## first transition state (TS1) for aqueous Al-O scission in the Al2O3 model cluster Al(OH)F(H2O)-OAl(OH)2(H2O) by HF in the presence of H3O⁺, 3 further explicit waters, etchant at 1 mol/L, its parts already together, a path on which the metal first binds the new group; at this point: Al-F forms
ωB97M-V/SMD//B3LYP-D4 results
bond order (Wiberg) of the Al–O linkage to the departing fragment: 0.44
intrinsic atomic orbital (IAO) charge on the Al center: 1.56 e
partial charge on the leaving oxygen from intrinsic atomic orbital analysis: -0.88 e
Wiberg index of the developing Al···F bond: 0.12

## F on O's site in amorphous Ga-Zn oxide (Ga:Zn = 1:1), at an O site originally bonded to Ga at 1.80 Å, Zn at 1.85 Å, Zn at 1.96 Å
DD-PBE0 results
remark: a learned potential made the glass; not checked against measurements; one site in one model; includes a lasting rearrangement of the glass
Fermi level, counted upwards from the conduction band minimum, at which the ion takes two electrons and parts into a neutral O vacancy and a distant ion (charge +1): -0.79 eV

## β-Ga2O3(010) surface without terminating groups, etch step (*F)(*O)2(*OH)GaF2 → the surface without it + GaF3(g) (GaF3 leaving; once the site has reacted with 3 HF), 1.37 nm² cell
r²SCAN+rVV10 results
remark: other bonds change too; the surface is metastable, as it has a lower form
vacuum-referenced energy of the slab's highest occupied state after reaction and desorption of any volatile product: -6.25 eV
E_LUMO of the reacted slab (E_vac = 0, any gas product removed): -4.40 eV
change in outward dipole moment per cell after the reaction step and removal of any gaseous product, relative to the surface before the step: 0.31 e Å

## β-Si3N4 (P63/m), Si on N's site next to Ti on Si's site, charge 0, spin 1/2, on the N site with 3 Si at a mean 1.73 Å, about Cs symmetry, nucleus: N with 3 Si at 1.75 to 1.85 Å and 1 Ti at 2.35 Å, 2.35 Å from the atom with the most spin
HSE06 results
¹⁴N Fermi contact hyperfine constant: -2.97 MHz
dipolar hyperfine coupling T of ¹⁴N (A∥ = A_iso + 2T): -0.31 MHz
¹⁴N NQCC: -1.21 MHz
electric field gradient asymmetry parameter: 0.64
Voronoi spin population of the atom: 0.010 electrons
s-projected spin magnetization within the atom's PAW sphere: -0.001 electrons